Calculated properties

WC run on SnTi₂O₆ in C222, #21 (remark: doubtful: the cell and its end members may not have kept one structure) finished: energy of mixing from TiO2 and SnO2 in the P6222 structure = -12.01 meV/atom
rev-vdW-DF2 run on ordered SnS₀.₅Se₀.₅ in Pmc2₁, #26, isolated sheet, 2 layers (remark: doubtful) finished: electron affinity = 3.57 eV
DFT-LDA run on GeSb₂Se₄ in R3m, #160, isolated sheet, 2 layers (remark: doubtful) finished: work function = 4.65 eV
HSE06@PBE run on ordered Ga₀.₅Al₀.₅P in P-4m2, #115, neutral P_Al, 32-atom cell finished: calculated gap between filled and empty levels = 0.451 eV
DFT (PBEsol) run on A15 GaNb₃ in Pm-3n, #223, Pb_Ga, 1 in 8 finished: density of states within about 0.4 eV of the Fermi level = 1.223 states/eV per atom
revPBE run on (110) VTi₂C₂N surface in I4mm, #107, 8.4 Å film finished: density of states within about 0.2 eV of the Fermi level = 0.346 states/eV per atom
DFT (PBEsol) run on ordered Al₁.₅Ga₀.₅NP in P3m1, #156 finished: density = 3.290 g/cm³, mean distance to the nearest neighbour = 2.030 Å, lattice constant a = 3.478 Å, lattice constant c = 11.60 Å, mean distance from Al to its nearest neighbour = 1.950 Å, mean distance from Ga to its nearest neighbour = 2.084 Å
DFT (PBEsol) run on AuSr₂C, (001)-oriented slab, about 10 Å thick, with As for the outermost Au finished: mean distance to the nearest neighbour = 2.471 Å, height between the outermost atoms = 8.445 Å, distance from a replaced site to the nearest atom of the rest of the film = 2.539 Å
DFT (PBEsol) run on (010) Al₃Ni₂Pt surface in Cmmm, #65, 6.2 Å film finished: surface energy = 1.80 J/m2
DFT (PBE) run on AlInNSb in R3m, #160, Sn_Sb, 1 in 7 finished: density of states within about 0.4 eV of the Fermi level = 0.250 states/eV per atom
DFT (PBE) run on Ga3AlO6 in R3 finished: energy of formation = -2.07 eV/atom
DFT (r2SCAN) run on (010) ordered Mg₀.₂₅Cd₀.₂₅Zn₀.₅S surface in Cm, #8, 5.9 Å film finished: surface energy = 0.52 J/m2